Simulation summary

Co3PO7 (space group R3m) by r²SCAN (remark: not the ground state) -> spin polarization ratio near the Fermi energy -10.95 %, highest spin magnetic moment among all atomic sites 2.804 μ_B
MnFe8Pt2Pd (space group Amm2), +6.75% shear strain between [001] and [010] by EV93 (remark: not the ground state) -> spin polarization ratio near the Fermi energy -59.74 %, highest spin magnetic moment among all atomic sites 3.549 μ_B
Mn4Fe2GaGe (space group Pmmm) by GGA-PBEsol -> spin polarization ratio near the Fermi energy 17.96 %, VRH shear modulus G 85.89 GPa, isotropic Young's modulus in the Voigt–Reuss–Hill (VRH) scheme 225.2 GPa, highest spin magnetic moment among all atomic sites 1.968 μ_B, polycrystalline Poisson's ratio ν (Hill average) 0.311, longitudinal sound velocity v_l (polycrystalline) 6.082 km/s
Nb2Fe7 (space group Fmmm) by GGA-PBEsol -> spin polarization ratio near the Fermi energy -0.40 %, highest spin magnetic moment among all atomic sites 1.953 μ_B
Cr4GaTe4Se4 (space group F-43m), on the lattice of Mo4GaTe4Se4 by LDA (remark: doubtful: the smearing may have much effect on the result) -> spin polarization ratio near the Fermi energy -10.88 %, highest spin magnetic moment among all atomic sites 0.195 μ_B
NiAu (space group R-3m), same cell size and shape as PdAu by r²SCAN -> spin polarization ratio near the Fermi energy -75.78 %, highest spin magnetic moment among all atomic sites 0.792 μ_B
BaSrFe2O6 (space group P4/mmm), +4.5% shear strain between [001] and [100] by r²SCAN (remark: doubtful) -> spin polarization ratio near the Fermi energy 29.77 %
Ti2Co3Ag2 (space group R3m) by GGA-PBEsol (remark: doubtful: two programs disagree under PBEsol) -> spin polarization ratio near the Fermi energy -25.21 %
CeCoSi (space group P4/nmm), uniaxial ε_[001] = +1.5%, ε_⊥ = 0 by GGA-PBEsol -> spin polarization ratio near the Fermi energy 78.24 %, highest spin magnetic moment among all atomic sites 0.635 μ_B, E(ε) − E(0) 0.963 meV/atom, uniaxial stress (tension positive) 1.544 GPa
IrRh2Fe3Co2 (space group Fmmm) by GGA-PBEsol (remark: doubtful) -> spin polarization ratio near the Fermi energy 7.75 %
Mo3Fe (space group Pm-3n) by BEEF-vdW (remark: doubtful) -> spin polarization ratio near the Fermi energy 19.94 %
Fe2Rh3Pt2Ni (space group Pmm2), same cell size and shape as Fe2Co3Pt2Ni by r²SCAN -> spin polarization ratio near the Fermi energy -19.29 %, highest spin magnetic moment among all atomic sites 3.103 μ_B
Ca2Cu2CoO2S2 (space group I4/mmm), same cell size and shape as Sr2Cu2CoO2S2 by r²SCAN -> spin polarization ratio near the Fermi energy -75.03 %, highest spin magnetic moment among all atomic sites 2.060 μ_B
SrMn7O12 (space group Im-3), -2% biaxial strain in the (001) plane by r²SCAN -> spin polarization ratio near the Fermi energy 99.87 %, highest spin magnetic moment among all atomic sites 3.877 μ_B, E(ε) − E(0) 9.359 meV/atom, avg. in-plane stress (+ = tension) -7.133 GPa
BaRhSeO6 (space group P312) by optPBE-vdW -> spin polarization ratio near the Fermi energy -76.16 %, highest spin magnetic moment among all atomic sites 0.528 μ_B
SrVF6 (space group Fm-3m) by r²SCAN -> spin polarization ratio near the Fermi energy 100 %, highest spin magnetic moment among all atomic sites 0.872 μ_B